DFT results

According to ωB97X-D3(BJ), the vapor-phase conversion of Ga(C₂H₅)₂F and Zn(C₂H₅)₂ into Ga(C₂H₅)₃ and Zn(C₂H₅)F by exchange of ligands has a Ga-C distance (new bond in the first product) of 1.98 Å, a Ga-C Mayer bond order (new bond in the first product) of 1.01, a Hirshfeld charge on the Ga in the first product of 0.50 e, a Zn-F distance (new bond in the second product) of 1.76 Å, a Zn-F Mayer bond order (new bond in the second product) of 0.79 and a Hirshfeld charge on the Zn in the second product of 0.56 e. At the rev-vdW-DF2 level, *CH₃CH₂I → *CH₂CH₂I + *H on Ir(111) predosed with fluorine to 11.6 atoms nm⁻² (slab area 1.03 × 10⁻¹⁴ cm² per cell) (remark: this method missed its lab check on clean surfaces' barriers; any barrier to entering the layer is left out) shows an energy of the transition state relative to the gas-phase reactant of -1.41 eV. According to r2SCAN on r2SCAN+rVV10 geometries, an O atom (bonded to C and Ge) of intact adsorbed Ge(OMe)4 on clean Cu(111) (surface concentration Γ = 1.14 nm⁻²) (remark: at best metastable, as a reacted form is lower) has a Bader charge of O (ground state) of -1.19 e. According to HISS + transition-state theory with a kT/h prefactor, an O vacancy near the interface of SiO2 on Si(001) (model 3) (0.1 Å into the amorphous SiO2 from interface 1, total charge 0, reaction: Si-Si + NH3 → Si-NH2 + H-Si) (remark: one path at one site in one model; the bonds that change differ from those named; may include a change elsewhere in the stack; not checked against measurements) has a log10 of the zero-point-corrected forward rate per second (at 125 °C) of -7.8, a log10 of the zero-point-corrected forward rate per second (at 400 °C) of 0.9, a log10 of the zero-point-corrected reverse rate per second (at 125 °C) of -15.6 and a log10 of the zero-point-corrected reverse rate per second (at 400 °C) of -3.7. At the r2SCAN on r2SCAN+rVV10 geometries level, a C atom (in C2H5Al; bonded to 3 H and C) of reacted AlEt3 (split into C2H5Al (on Pd) and 2 × C2H5 (on Pd)) on clean Pd(111) (surface concentration Γ = 0.95 nm⁻²) (remark: other products may be lower; a charge-transfer final state, so the main line may lie higher) shows a Bader charge of C (with the core hole, counting its charge) of -1.10 e and an adsorbate's gain of Bader electrons with the core hole (which overstates the charge transfer) of 0.56. According to RPBE on PBEsol geometries, carbon interstitial at a screw dislocation with Burgers vector b = 1/2⟨111⟩ in cubic niobium (Nb) (space group Im3̄m) (b = 1/2⟨111⟩, ξ ∥ ⟨111⟩, defect repeated periodically every 8.5 Å along the line) (remark: the same calculation in r2SCAN missed its lab check in other metals) has a binding energy to the dislocation (positive if they attract) of 0.22 eV. At the HSE06 on r2SCAN geometries level, an H atom (of a hydroxyl; nearest O at 0.998 and 1.56 Å; its O has In at 2.14 Å (which has 5 O), In at 2.30 Å (5 O), Ga at 2.34 Å (6 O)) at interstitial H (charge -1; as a hydroxyl; nearest metals In at 2.5 Å, In at 2.5 Å, In at 2.5 Å, Ga at 2.9 Å and Ga at 3.1 Å) in amorphous In-Ga oxide (In:Ga = 1:2) (remark: such values missed their lab check, which had only other elements; a learned potential made the glass; metals trap two of the electrons, and in HSE06 such forms are almost never as stable as charge +1; includes a lasting rearrangement of the glass) shows a quadrupole coupling C_Q of ²H of 0.187 MHz and a field-gradient asymmetry η of 0.11. According to r2SCAN+rVV10, the band of the Mo-Cl stretch of Cl bonded to Mo (mixed with the wag of NH2 bonded to Si; motion of the slab's own bonds; 2 modes per cell) at the reacting site after the step N-H* + MoO2Cl2 → N-MoO2Cl* + HCl on 2×1-reconstructed (100) face of silicon with each row consisting of identically oriented NH₂–Si–Si–H dimers (computational cell 1.2 nm² in area) (remark: the product may have lower forms) has a harmonic wavenumber (intensity-weighted mean) of 424 cm-1. At the HSE06 on r2SCAN geometries level, an O atom (bonded to 2 In and 1 Ga; 2.44 Å from the defect) at interstitial H (charge +1; as a hydroxyl; nearest metals Ga at 2.4 Å, Ga at 2.5 Å, Ga at 3.2 Å, Ga at 3.2 Å and In at 3.5 Å) in amorphous In-Ga-Zn oxide (In:Ga:Zn = 2:3:1) (remark: such values missed their lab check; a learned potential made the glass; includes a lasting rearrangement of the glass) shows a quadrupole coupling C_Q of ¹⁷O of 6.84 MHz. At the HSE level, a substitutional Ca impurity at the Ga site neighboring a Ga interstitial in monoclinic gallium oxide (q = +1, S = 1/2, 6-fold coordinated Ga site with a mean O–Ga distance of 2.00 Å, approximate C1 symmetry) (remark: this charge is never the stable one) shows a net spin on all the Ca atoms of 0.00 electrons, a net spin on all the Ga atoms of 0.51 electrons and a net spin on all the O atoms of 0.49 electrons. At the RPBE//rev-vdW-DF2 level, the reaction TiBr₄* → TiBr₃* + Br* on Al-terminated Al₃Ti(110) precovered with 3.6 CH₃CH(CH₂)CH₃ per nm² (slab area 1.4 × 10⁻¹⁴ cm² per cell) (remark: the layer rearranges into a higher form than its reference, and a lower one may exist; it binds differently on the clean surface; the clean surface's value is doubtful) shows an energy of the transition state less that on the clean surface, both relative to the gas of 4.23 eV. According to r²SCAN, a substitutional Rh impurity at the Si site in hexagonal tantalum disilicide (TaSi₂) (space group P6₂22) (chemical potentials bounded by the elemental phases or spontaneous vacancy formation, competing compounds not considered) (remark: not checked against measurements) has a solution energy (Ta-rich, Rh from bulk Rh) of -0.01 eV and a solution energy (Si-rich, Rh from bulk Rh) of 0.68 eV. According to r2SCAN with a full core hole, an O atom (neighbours Ga at 1.83 Å (which has 5 O), Ga at 1.85 Å (4 O), Zn at 1.99 Å (4 O)) in amorphous Ga-Zn-O with Ga:Zn = 2:1 (quenched, defect-free, sample ID 4, 1 eV broadening applied, energy calibrant: measured ZnO peak) (remark: such values missed their lab check; a learned potential made the glass) has an onset of the O K-edge absorption (where the cross-section reaches 0.25 Mb) of 532.22 eV, a centroid of the O K-edge absorption (over 528 to 548 eV) of 539.05 eV, a peak energy of the O K-edge absorption (1st of 3 peaks) of 533.5 eV, a peak energy of the O K-edge absorption (2nd of 3 peaks) of 538.5 eV and a peak energy of the O K-edge absorption (3rd of 3 peaks) of 543.7 eV. At the ωB97M-V with measured sublimation enthalpies level, the reaction W(C₆H₆)₂(g) + 6 H₂O₂(g) → W(s) + C₆H₆(g) + 6 CO₂(g) + 9 H₂(g) (remark: this method missed its lab check) shows a reaction enthalpy at 298 K of -19.25 eV. At the r2SCAN ΔSCF level, a substitutional Al impurity at the Zr site neighboring a substitutional Ge impurity at the Zr site in monoclinic zirconia (charge -3, atom: O with 1 Al at 1.90 Å, 1 Ge at 2.01 Å and 1 Zr at 2.09 Å, 1.9 Å from the defect) (remark: such values missed their lab check) shows a core-level O 1s binding-energy shift (relative to the same site in the perfect crystal) of -0.75 eV, a core-level O 1s binding-energy shift (relative to the mean over O's sites in the perfect crystal) of -0.98 eV, an initial-state part of the O 1s shift (relative to the same site in the perfect crystal) of -0.74 eV and a final-state (screening) part of the O 1s shift (relative to the same site in the perfect crystal) of -0.01 eV. According to rev-vdW-DF2, the reaction CH3* → CH2* + H* on Ru/Si-terminated CsCl-type RuSi(110) precovered with 8.2 CH3 per nm² (slab area 0.97 × 10⁻¹⁴ cm² per cell) (remark: this method missed its lab check on clean surfaces' barriers; the surface itself rearranges; the layer rearranges into a higher form than its reference, and a lower one may exist) has an activation barrier from the adsorbed reactant of 0.34 eV, a reverse activation barrier from the separately adsorbed products of 0.48 eV and an energy of the transition state less that on the clean surface, both relative to the gas of 0.56 eV. At the ωB97M-V/SMD//B3LYP-D4 level, the first intermediate in the aqueous cleavage of the Si-O bond of Si(NH2)3-OSiH3 (a cluster model of silicon oxynitride) by HF with HCl (3 further explicit waters, etchant at 1 mol/L, its parts already together, associative path; at this point: adduct) shows a Si-O Wiberg bond order (bond to the leaving group) of 0.70, an intrinsic atomic orbital charge on the central Si of 1.85 e, an intrinsic atomic orbital charge on the leaving O of -1.02 e and a Si-F Wiberg bond order (new bond) of 0.58. According to r2SCAN-D4/SMD//B3LYP-D4, wet-etch cleavage of the Si-C bond of SiF₃-CH₂F by OH⁻ in water (cluster stand-in for an as-deposited or plasma-exposed low-k film) (3 additional explicit water molecules, 1 M etchant, associative mechanism) (remark: this method missed its lab check; no saddle was found, so a constrained structure stands in for it) has a Gibbs energy of the first transition state relative to the separated reactants (Si-O forms and H transfer, 25 °C) of 30.3 kJ/mol. According to r²SCAN, a Zn atom (bonded to 4 O; to 5 O without the defect; 2.39 Å from the defect) at an O vacancy holding one H (charge -1; as H on metal; the missing O was bonded to 2 Ga and 2 Zn; nearest metals Ga at 1.1 Å, Ga at 1.7 Å, Zn at 2.3 Å, Zn at 2.4 Å and Zn at 3.5 Å) in amorphous Ga-Zn oxide (Ga:Zn = 1:1) (remark: not checked against measurements; a learned potential made the glass; metals trap two of the electrons; without the cell's charged background, about 0.2 eV higher per unit of positive charge; with the core hole its sign may differ) has an initial-state Zn 1s binding-energy shift (relative to its element's mean in the defect-free film) of 0.13 eV and an initial-state Zn 1s binding-energy shift (relative to the same atom without the defect) of 0.35 eV. According to rev-vdW-DF2, dissociation of adsorbed SiCl₄ into SiCl₃* and Cl* on Si-terminated TiSi₂(111) (C54 structure) bearing 10.3 Cl atoms per nm² (slab area 1.36 × 10⁻¹⁴ cm² per cell) (remark: this method missed its lab check on clean surfaces' barriers; the layer has a lower arrangement that the search missed; the barrier may be too high, as the path starts above the reactants' lowest state; the surface itself rearranges; counts from the reactant's rearranged layer; the top may be too high, as its layer is in a higher form than the reactant's; may include a further rebuilding of the surface; the barrier may be too low, as DFT didn't follow the whole path) has an energy of the transition state relative to the gas-phase reactant of 1.72 eV. At the RPBE level, a single Mg adatom on Ru(10-10) (remark: the same calculation in r2SCAN+rVV10 missed its lab check on metal adatoms; the program warned about an electronic state; the slab's magnetism may be an artefact) shows an adsorption energy from the free atom (negative if bound) of -2.233 eV. According to r2SCAN+rVV10, one N₂ molecule on freestanding 1H-MoS₂ monolayer with a Mo-centred vacancy complex that removes all six bonded S (chemisorbed) (remark: one such state, which may not be the lowest) has a largest displacement of an atom of the sheet of 0.27 Å, a net spin moment of 0.00 μB, a size of the largest atomic moment that opposes the main one (in its PAW sphere) of 0.66 μB and a size of the largest atomic moment (in its PAW sphere) of 0.72 μB. At the LAK on r2SCAN geometries level, an O atom (bonded to 4 In; 2.35 Å from the defect) at interstitial H (charge -1; as a hydroxyl; nearest metals In at 2.4 Å, In at 2.5 Å, In at 2.7 Å, In at 2.9 Å and Ga at 3.2 Å) in amorphous In-Ga-Zn-O (In:Ga:Zn = 10:1:1) (remark: such values missed their lab check; a learned potential made the glass; it may ionize in a larger cell; metals trap two of the electrons, and in HSE06 such forms are almost never as stable as charge +1; includes a lasting rearrangement of the glass) shows a quadrupole coupling C_Q of ¹⁷O of 1.71 MHz. At the PBEsol on HSE06 geometries level, a substitutional Cd impurity at the Si site in beta-silicon nitride (charge 0, spin 1, about Cs symmetry, nucleus: N with 2 Si at 1.73 Å and 1 Cd at 2.10 Å, with the most spin) shows an isotropic ¹⁴N hyperfine coupling a of 7.55 MHz, an axial ¹⁴N hyperfine coupling b (A∥ = a + 2b) of 13.5 MHz, a quadrupole coupling eQVzz/h of ¹⁴N of 3.08 MHz and a net spin on the atom (in its Voronoi cell) of 0.557 electrons. According to r2SCAN ΔSCF, a Ga atom (neighbours O at 1.82, 1.87 and 1.89 Å; H at 1.58 Å; nearest metal Zn at 3.20 Å; 1.58 Å from the defect) at an O vacancy with one H 3.4 Å away (charge -1; as H on metal; the missing O was bonded to 1 In, 1 Ga and 2 Zn; the metals nearest to the vacant site are In at 1.4 Å, In at 2.1 Å, In at 2.1 Å, Zn at 3.0 Å and Ga at 3.4 Å) in amorphous In-Ga-Zn oxide (In:Ga:Zn = 4:2:3) (remark: not checked against measurements; a learned potential made the glass; metals trap two of the electrons, and in HSE06 such forms are almost never as stable as charge +1; without the cell's charged background, about 0.2 eV higher per unit of positive charge) has a core-level Ga 2p binding-energy shift (relative to its element's mean in the defect-free film) of 0.21 eV. At the GGA-PBEsol level, N diffusion along the Σ3 (110) twist grain boundary in bcc Mo (remark: the same calculation in r2SCAN missed its lab check) shows a segregation energy from its most stable site in bulk Mo (negative if bound) of -1.35 eV. According to harmonic transition-state theory on optB88-vdW//rev-vdW-DF2, Al(CH₃)F₂(a) → Al(CH₃)F(a) + F(a) on the Rh(100) facet (remark: the same calculation in rev-vdW-DF2 missed its lab check on barriers) has a log10 of the forward rate constant in s⁻¹ (200 °C) of 3.6, a log10 of the forward rate constant in s⁻¹ (300 °C) of 5.2, a log10 of the forward rate constant in s⁻¹ (400 °C) of 6.4, a log10 of the backward rate constant in s⁻¹ (300 °C, per site at unit coverages) of 11.0 and a log10 of the reaction probability per collision from the gas (300 °C) of -0.4. At the LAK with a full core hole on r2SCAN geometries level, an O atom (neighbours In at 2.06 Å (which has 5 O), In at 2.07 Å (6 O), In at 2.15 Å (6 O)) in amorphous In-Zn-O with In:Zn = 5:1 (quenched, defect-free, sample ID 7, 1 eV broadening applied, energy calibrant: measured ZnO peak) (remark: such values missed their lab check; a learned potential made the glass) shows an onset of the O K-edge absorption (where the cross-section reaches 0.25 Mb) of 531.34 eV, a centroid of the O K-edge absorption (over 528 to 548 eV) of 538.28 eV, a peak energy of the O K-edge absorption (1st of 2 peaks) of 533.2 eV and a peak energy of the O K-edge absorption (2nd of 2 peaks) of 536.6 eV. According to r2SCAN+rVV10, the etch step (*N)(*O)2Si(NH2) + HF(g) → (*N)(*O)2SiF + NH3(g) (HF replacing NH2) on amorphous Si2N2O with 1.7 NH2, 3.4 OH and 3.4 NH per nm² (at the Si that starts bonded to O at 1.63, O at 1.64, N at 1.71 and N at 1.72 Å, whose 1.71 Å bond breaks, 1.18 nm² cell) (remark: this method missed its lab check on barriers; its edge-sharing tetrahedra may be unusually reactive; one patch of a glass that a learned potential made; one site of one small amorphous model; the surface is metastable, as it has a lower form) has an activation barrier (from the adsorbed state) of 0.58 eV, a transition-state energy (relative to the separated reactants) of -0.41 eV and a reverse barrier (from the adsorbed products) of 1.05 eV. According to transition-state theory on rev-vdW-DF2//r2SCAN+rVV10, the ligand transfer O* + CH3COCl → O-CO(CH3)* + Cl*, which hands Cl to a top Mg atom (originally bonded to 5 O) on clean (100) surface of MgO (periodic surface cell, 1.41 nm² in area) (remark: not checked against measurements) has a log10 of the rate of crossing the barrier in s⁻¹ (from the gas at 1 Torr, per free site, 150 °C) of 3.0, a log10 of the rate of crossing the barrier in s⁻¹ (from the gas at 1 Torr, per free site, 250 °C) of 2.5, a log10 of the rate of crossing the barrier in s⁻¹ (from the gas at 1 Torr, per free site, 350 °C) of 2.2, a log10 of the rate constant of crossing the barrier in s⁻¹ (from the adsorbed state, 150 °C) of 10.5, a log10 of the rate constant of crossing the barrier in s⁻¹ (from the adsorbed state, 250 °C) of 10.7 and a log10 of the rate constant of crossing the barrier in s⁻¹ (from the adsorbed state, 350 °C) of 10.9. According to harmonic transition-state theory on rev-vdW-DF2, the reaction Ni(tmeda)Cl2* → Ni(CH3N(CH2)CH2CH2N(CH3)CH3)Cl2* + H* on Al/Ni-terminated NiAl(110) precovered with 3.0 CH3CH(CH2)CH3 per nm² (1.64 nm² cell, tmeda: tetramethylethylenediamine) (remark: this method missed its lab check on clean surfaces' barriers; the barrier may be far too high, as the path may not begin at the reactant's lowest pose; the barrier may be too low, as DFT didn't follow the whole path; may be too fast, as any rise to the separated fragments isn't counted) has a log10 of the forward rate constant in s⁻¹ (200 °C) of -5.8, a log10 of the forward rate constant in s⁻¹ (300 °C) of -2.8, a log10 of the forward rate constant in s⁻¹ (400 °C) of -0.6 and a log10 of the reaction probability per collision from the gas (300 °C, if the layer doesn't block it) of -9.2. At the HSE level, a substitutional Zn impurity at the Ti site in rutile titanium dioxide (charge -1, spin 1/2, about Cs symmetry, nucleus: O with 3 Ti at 1.93 to 1.98 Å, 2.68 Å from the atom with the most spin, mean of 2 alike) (remark: this charge is never the stable one) shows a principal ¹⁷O hyperfine value (smallest in size) of 0.03 MHz, a principal ¹⁷O hyperfine value (middle in size) of 0.16 MHz, a principal ¹⁷O hyperfine value (largest in size) of -12.1 MHz and a core-polarization part of the isotropic ¹⁷O hyperfine coupling of 3.26 MHz.